DFT results

zircon-type HfSiO4(100)/cubic InP(110) heterojunction by r2SCAN+rVV10 with HSE06 band edges → valence band offset (HfSiO4 relative to InP) -3.45 eV, conduction band offset (HfSiO4 relative to InP) 2.46 eV
cubic Ge(110)/orthorhombic Ag2SO4(011) heterojunction by r2SCAN+rVV10 with HSE06 band edges → valence band offset (Ge relative to Ag2SO4) 2.66 eV, conduction band offset (Ge relative to Ag2SO4) 0.171 eV
hexagonal NbN(10-10)/orthorhombic perovskite KNbO3(100) junction, fit 2 by r2SCAN+rVV10 (remark: this method failed a lab check: work of separation) → work of separation (WoS) 0.714 J m-2
rhombohedral LiCoO2(10-14)/cubic ZnGa2O4(100) junction, fit 2 by r2SCAN+rVV10 → work of separation (WoS) 1.75 J m-2, shortest nearest-neighbour distance across the interface 1.90 Å, interface dipole potential -0.511 eV